Calculated properties

compound & space group & case & functional & result \\
\hline
RbTlBe2F8 & C2/m & - & r²SCAN & electron density-of-states effective mass 1.6 m_0; conduction band effective density of states N$_c$ at 300 K 5.3e+19 cm⁻³; energy separation to the next conduction band 4.49 eV; hole effective mass 14 m_0; DOS effective mass m*$_{DOS}$ (holes) 19 m_0; effective density of states in the valence band at 300 K 2.1e+21 cm⁻³ \\
Ba2AuP & Fm-3m & - & r2SCAN+rVV10 & E above hull 33 meV/atom; E$_{coh}$ 4.01 eV per atom; density ρ 6.97 g/cm3; spin-orbit-corrected formation energy per atom -1.038 eV per atom \\
HoIr2 & Fd-3m & 193Ir Mössbauer spectrum & r²SCAN & Ir IS vs. Ir metal 1.07 mm/s \\
ZnPtTi & P-3m1, No. 164 & - & r²SCAN & number of 3d electrons per titanium atom in filled states 3.0; DOS-weighted average of E − E$_F$ over occupied Ti 3d states -2.40 eV; number of 5d electrons per platinum atom in filled states 9.0; DOS-weighted average of E − E$_F$ over occupied Pt 5d states -4.13 eV; number of 3d electrons per zinc atom in filled states 10; DOS-weighted average of E − E$_F$ over occupied Zn 3d states -7.46 eV \\
Zr4Zn3Al & P4/mmm & - & r²SCAN & closest Zr–Zn contact distance 2.88 Å; closest Zr–Al contact distance 2.97 Å \\
MnBaSe$_3$ & C2/c, No. 15 & - & r2SCAN+rVV10 shifted to the HSE06 gap & refractive index (589 nm, 20° from c) 3.37; n (E ∥ b, λ = 589 nm) 2.84; n (λ = 589 nm, E at 27° to a) 2.99 \\
NpCs$_2$I$_5$Br & I4mm, No. 107 & - & r2SCAN+rVV10 & E above hull 4 meV/atom; E$_{coh}$ 3.27 eV per atom; density ρ 5.07 g/cm3; spin-orbit-corrected formation energy per atom -1.563 eV per atom \\
U$_2$LaNa$_3$Te$_6$ & C2/m, No. 12 & - & r2SCAN+rVV10 & highest spin moment in any atom-centred sphere 2.78 μ_B \\